- InGaAl2O6 (No. 146), under biaxial strain of -1.2% in the (0001) plane: HSE06@PBE theoretical VBM–CBM gap 4.92 eV
- Ti3Co3GeSi2 (No. 174), +1.2% strain applied along the [1-100] axis: LDA average Poisson strain -0.354 %
- aluminum arsenide (AlAs), under biaxial strain of +0.75% in the (001) plane: GFN1-xTB (tight binding) elastic strain energy 0.555 meV per atom, mean in-plane stress σ_∥ (positive = tensile) 0.550 GPa
- ScGaSi2O7 (No. 5): LDA m_h* (harmonic average over directions) 2.166 mₑ
- Ge2TeSe, sheet: PBE lattice parameter a 4.104 Å, unit-cell parameter b 4.365 Å, average nearest-neighbour interatomic distance 2.621 Å, thickness between the outermost atoms 2.823 Å
- CoPtGeSi (No. 4): PBE mass per unit volume 10.41 g/cc, average nearest-neighbour interatomic distance 2.366 Å, lattice parameter a 4.521 Å, unit-cell parameter b 4.466 Å, c 5.626 Å, β angle of the conventional unit cell 94.94 degrees
- Pt4Ge3Si3 (No. 6): PBE (remark: doubtful: it includes the strain energy of another functional's geometry) formation enthalpy -0.46 eV/atom
- TaWS2Se2 (No. 156), under biaxial strain of +2.4% in the (0001) plane: LDA density of states within about 0.2 eV of the Fermi energy 0.438 states/eV per atom
- Fe2RuNi (No. 10): PBEsol formation enthalpy 0.13 eV/atom
- fluorite-type PtIn2: PBE C44 28.83 GPa
- LaAlGe (I41md): PBEsol (remark: doubtful: it includes the strain energy of another functional's geometry) formation enthalpy -0.74 eV/atom
- Zr2GeSiO8 (No. 35): PBE m_h* (harmonic average over directions) 2.166 mₑ
- BST50 (BaSrTi2O6) (No. 123), +2.4% strain applied along the [100] axis: r2SCAN c 3.922 Å, mass per unit volume 5.534 g/cc, average nearest-neighbour interatomic distance 2.139 Å, shortest Ba–X distance (X in the first shell) 2.784 Å, longest Ba bond length in the first coordination shell 2.862 Å, average Poisson strain -0.514 %
- TaNb2N3 (No. 12), pressurized to 15 GPa: PET-OMat-S (machine-learned potential) V/N 10.5 A^3/atom
- SnHgSe2 (No. 166): PBEsol lattice parameter a 4.110 Å, c 19.90 Å, mass per unit volume 8.165 g/cc, average nearest-neighbour interatomic distance 2.893 Å
- GeTaVS6, sheet, +6% uniaxial strain in its plane, at right angles to a shortest lattice vector, other dimensions held: PBEsol E_vac − E_VBM 5.69 eV
- Si3CO8 (No. 12), pressurized to 12 GPa: HSE06@PBE theoretical VBM–CBM gap 5.05 eV
- BaSrRu2O6 (No. 123): SevenNet-0 (machine-learned potential) (remark: without LO-TO splitting) maximum zone-center phonon frequency (no LO-TO splitting) 548 cm^-1
- Ga5AlAs6 (No. 21): PET-OMat-S (machine-learned potential) formation enthalpy -0.36 eV/atom
- Bi4AsO4Br (No. 12): PBE (remark: doubtful: the gap is so narrow that the bands may be crossed or inverted) theoretical VBM–CBM gap 0.14 eV
- Cu2InGaO4 (No. 51), +1.5% strain applied along the [001] axis: SevenNet-0+D3(BJ) (machine-learned potential) elastic strain energy 1.240 meV per atom, tension-positive uniaxial stress 2.120 GPa
- Nb2Ta3 (I4/mmm): r2SCAN formation enthalpy 0.00 eV/atom
- TiSnS3Se (P3m1): MS2 (remark: doubtful: the gap is so narrow that the bands may be inverted) m_e* 0.70 mₑ
- Au4Ag5Sn3 (No. 156): PBEsol V/N 18.6 A^3/atom
- Zn2SnGeN4 (No. 7), +0.75% strain applied along the [001] axis: PBE (remark: doubtful: the differences between the cells may be largely numerical noise or rounding) m_e* 0.09 mₑ
- ZnCdSc4Se8 (No. 5), lattice fixed to that of ZnCdIn4Se8: PBEsol (remark: doubtful) m_h* (harmonic average over directions) 2.683 mₑ
- Y3NiAlS7 (No. 173), ferromagnetic: r2SCAN maximum site-projected spin moment 1.350 μ_B
- Au2HgSn (No. 187): MACE-MPA-0 (machine-learned potential) G_H 9.64 GPa, Young's modulus (Voigt–Reuss–Hill average) 27.55 GPa, C11 69.85 GPa, C12 62.64 GPa, C13 53.39 GPa, C33 116.5 GPa
- ScInN2 (No. 123): PBEsol theoretical VBM–CBM gap 0.58 eV
- Fe2CoPt2Ni3 (No. 25): PBEsol lattice parameter a 3.589 Å, unit-cell parameter b 3.692 Å, c 7.195 Å, mass per unit volume 12.83 g/cc, average nearest-neighbour interatomic distance 2.486 Å
- Cu2PF (No. 166), pressurized to 2 GPa: PET-MAD-S 1.6 (machine-learned potential) V/N 12.2 A^3/atom
- NiAuSn8 (No. 21), +3% strain applied along the [001] axis: r2SCAN density of states within about 0.2 eV of the Fermi energy 0.398 states/eV per atom